Calculated properties

Sn6GeSi9 (R3m)
functional: r2SCAN+rVV10
calculated energy band gap: 0.00 eV